Nb3FeB7 (Cmcm, No. 63) was studied in r²SCAN, where its bulk resistivity times mean free path along the axis where the product is largest equals 22.8 ×10⁻¹⁶ Ω m².

Within r²SCAN, Ca2PtCu3Sn4 (P-4m2, No. 115) is found to have a bulk resistivity times mean free path along the axis where the product is largest of 23.6 ×10⁻¹⁶ Ω m².

Within r²SCAN, Ca2ScRhO6 (P2_1/c, No. 14) is found to have a bulk resistivity times mean free path along the axis where the product is largest of 40.8 ×10⁻¹⁶ Ω m² and a current spin polarization of -100 %.

Co2FeSi (P4/mmm, No. 123) was studied in r²SCAN, where its bulk resistivity times mean free path along the axis where the product is largest equals 12.6 ×10⁻¹⁶ Ω m² and its current spin polarization equals 81 %.

Within r²SCAN, LaIr6Ge4 (P-6m2, No. 187) is found to have a bulk resistivity times mean free path along the axis where the product is largest of 34.9 ×10⁻¹⁶ Ω m².

Sr2AmRuO6 (P2_1/c, No. 14) was studied in r²SCAN, where its bulk resistivity times mean free path along the axis where the product is largest equals 994 ×10⁻¹⁶ Ω m² and its current spin polarization equals 100 %.

Ca2Cu2Zn15 (R-3m) was studied in r²SCAN, where its bulk resistivity times mean free path along the axis where the product is largest equals 17.6 ×10⁻¹⁶ Ω m².

Within r²SCAN+rVV10, Ba4PI3 (Cmmm, No. 65) is found to have a bulk resistivity times mean free path along the axis where the product is largest of 41.7 ×10⁻¹⁶ Ω m².

Au12In3Ga (P4/mmm) was studied in r²SCAN, where its bulk resistivity times mean free path along the axis where the product is largest equals 10.5 ×10⁻¹⁶ Ω m².

Within r²SCAN, Sr4Pd2Al3 (C2/m) is found to have a bulk resistivity times mean free path along the axis where the product is largest of 42.6 ×10⁻¹⁶ Ω m².

YbPtGe2 (Immm, No. 71) was studied in r²SCAN, where its bulk resistivity times mean free path along the axis where the product is largest equals 36.2 ×10⁻¹⁶ Ω m².

Within r²SCAN, BaNiSi (Pnma) is found to have a bulk resistivity times mean free path along the axis where the product is largest of 57.7 ×10⁻¹⁶ Ω m².